Calculated properties

crystal  system  functional  remark  result
BHF₂* → BHF* + F* on Mo(110)  -  optB88-vdW//rev-vdW-DF2  the same calculation in rev-vdW-DF2 missed its lab check  activation barrier relative to the adsorbed reactant 0.30 eV; apparent activation energy relative to the gas-phase reactant -0.82 eV
AlH₂(CH₃)* dissociation to AlH₂* + CH₃* on Al₃Ta(110)-Al  -  rev-vdW-DF2  this method missed its lab check  activation barrier relative to the adsorbed reactant 0.91 eV; apparent activation energy relative to the gas-phase reactant -1.27 eV
reaction Ru(CH3C(O)CHC(CH2)O)(acac)(CO)2* → Ru(acac)(CO)2* + CH3C(O)CHC(CH2)O* on Ru(10-15)  acac: acetylacetonate  RPBE//rev-vdW-DF2  the barrier may be far too high, as the path may not begin at the reactant's lowest pose  activation barrier relative to the adsorbed reactant 0.34 eV
Ir(CH₂CHCH₂)* → Ir(CH₂CCH₂)* + H* on Ir(111)  -  rev-vdW-DF2  this method missed its lab check  activation barrier relative to the adsorbed reactant 0.97 eV
CHOH* dissociation to CH* + OH* on Mo₃Si(110)-Si  -  RPBE//rev-vdW-DF2  -  activation barrier relative to the adsorbed reactant 0.40 eV
decomposition of chemisorbed or physisorbed SiHCl₂ to surface-bound SiHCl and Cl on Ni/Si-terminated NiSi(111)  -  r²SCAN+rVV10//rev-vdW-DF2  the same calculation in rev-vdW-DF2 missed its lab check  activation barrier relative to the adsorbed reactant 0.27 eV
decomposition of chemisorbed or physisorbed SiH₂CH₂CHCH₂ to surface-bound SiHCH₂CHCH₂ and H on Co/Si-terminated CoSi(100)  -  RPBE//rev-vdW-DF2  the top lies below the separated reactants or products  activation barrier relative to the adsorbed reactant 0.19 eV
reaction cyclo[C(CH2CH3)CH2CH2CHCH]* → EtCpH* + H* on Si-terminated CoSi2(111)  EtCpH: 1-ethylcyclopentadiene  RPBE//rev-vdW-DF2  -  activation barrier relative to the adsorbed reactant 1.08 eV